First-principles data

1. Ga4Zn2Fe6Ti in Immm, no. 71: r²SCAN net magnetization 0.00 Bohr magnetons per atom
2. RhLi2 in Fm-3m, no. 225: r²SCAN net magnetization 0.00 Bohr magnetons per atom
3. AgBa2NaP2 in P-6m2, no. 187: r²SCAN+rVV10 net magnetization 0.00 Bohr magnetons per atom
4. Ho2O3 in C2/m: GGA-PBE (remark: 4f moments left out) net magnetization 0.00 Bohr magnetons per atom
5. NiO2 in P63mc, no. 186: r²SCAN+rVV10 net magnetization 0.00 Bohr magnetons per atom
6. Nb2Hf2Mg3S8 in Cm, no. 8: r²SCAN net magnetization 0.00 Bohr magnetons per atom
7. KMo2O4 in P-1: r²SCAN+rVV10 net magnetization 0.00 Bohr magnetons per atom
8. ordered Ba0.25Sr0.75CoO3 in P-1, no. 2: r²SCAN+U net magnetization 0.63 Bohr magnetons per atom
9. NbInS2 in P-6m2, no. 187: r²SCAN+rVV10 net magnetization 0.00 Bohr magnetons per atom
10. PbMgCs2 in P4/nmm, no. 129: r²SCAN net magnetization 0.00 Bohr magnetons per atom
11. BiO2 in I41/amd, no. 141: r²SCAN+D4 net magnetization 0.00 Bohr magnetons per atom
12. KTl2CO3Cl in P63/mmc, no. 194: r²SCAN+rVV10 net magnetization 0.00 Bohr magnetons per atom
13. V2Mg2O7 in C2/m, no. 12: r²SCAN net magnetization 0.00 Bohr magnetons per atom
14. PtEuN in P42/mmc, no. 131: r²SCAN net magnetization 2.27 Bohr magnetons per atom
15. AsO2 in Pnma, no. 62: r²SCAN+rVV10 net magnetization 0.00 Bohr magnetons per atom
16. PbS2C2N2 in C2/c, no. 15: r²SCAN+rVV10 net magnetization 0.00 Bohr magnetons per atom
17. Lu2Mn6O9 in Cmc21: r²SCAN+U net magnetization 0.00 Bohr magnetons per atom
18. VCd2Cl6 in R-3, no. 148: GGA-PBE net magnetization 0.00 Bohr magnetons per atom
19. AlFeBr6 in R3, no. 146: r²SCAN net magnetization 0.00 Bohr magnetons per atom
20. K3Li2Be6F17 in R3: r²SCAN+rVV10 net magnetization 0.00 Bohr magnetons per atom
21. K2O in R-3m, no. 166: vdW-DF3-opt2 net magnetization 0.00 Bohr magnetons per atom
22. AuLiCsSCl in Pnma, no. 62: r²SCAN net magnetization 0.00 Bohr magnetons per atom
23. LiGd2Os in Fm-3m: r²SCAN net magnetization 3.67 Bohr magnetons per atom
24. CrGa2HgCl8 in P-1, no. 2: r²SCAN+U net magnetization 0.00 Bohr magnetons per atom